First-principles data

Fe (Fm-3m) (at 5 GPa) was studied in PBEsol (remark: doubtful), where its elastic constant C44 equals 290.9 GPa, its Poisson's ratio (Hill average) equals 0.251, its longitudinal speed of sound in a polycrystal equals 8.034 km/s, its transverse speed of sound in a polycrystal equals 4.630 km/s and its elastic Debye temperature equals 717.2 K. Experiment gives Fe (Im-3m) at ambient pressure a longitudinal speed of sound of 5950 m/s (polycrystal, electrolytic) and a transverse speed of sound of 3224 m/s (293 K). Experiment gives Fe (phase not stated) at ambient pressure a Poisson's ratio of 0.285 (80 K) and a Debye temperature of 470 K (low temperature limit).
BaSrPb2O6 (I-42m) was studied in LDA, where its formation energy equals -2.07 eV/atom.
La₂NiGa (No. 123) was studied in r²SCAN+rVV10, where its volume equals 24.0 Å³/atom.
Within PET-OMat-S (machine-learned potential), Li2CdSiSe4 (I-4) (-1.6% uniaxial strain along [100]) is found to have a lowest optical phonon at the zone centre (negative if imaginary) of 58.26 cm⁻¹.
Within BEEF-vdW, Pb₂CdSnS₄ (No. 25) is found to have a volume of 25.7 Å³/atom.
KScSe₂ (No. 166) (at the lattice parameters of KScS₂) was studied in r²SCAN+D3(BJ)-ATM (remark: without LO-TO splitting), where its highest zone-center phonon frequency equals 318 cm-1.
Within HSE06, Sr2B2S5 (P1) is found to have a calculated band gap of 3.72 eV.
Within r²SCAN+D3(BJ), SiP (No. 164) ((0001) biaxial strain, ε = +0.5%) is found to have a lowest optical phonon at the zone centre (negative if imaginary) of 115.4 cm⁻¹, a mean lattice thermal conductivity at 300 K of 78.27 W/(m K), a lattice thermal conductivity across the c axis at 300 K of 114.8 W/(m K), a lattice thermal conductivity along the c axis at 300 K of 5.240 W/(m K) and a mean lattice thermal conductivity at 300 K with a single isotope of each element of 80.27 W/(m K).
Within r2SCAN, In₅GaAs₃P₃ (No. 156) is found to have a formation energy of -0.38 eV/atom.
Within WC, HfAuCu₄ (No. 216) is found to have a volume of 13.5 Å³/atom.
ordered Mg₀.₂₅Cd₀.₇₅S₀.₅Se₀.₅ (No. 160) ((0001) biaxial strain, ε = -2%) was studied in LDA, where its volume equals 19.8 Å³/atom.
Within r2SCAN, Pb₅C₄Ge (No. 8) is found to have a volume of 21.0 Å³/atom.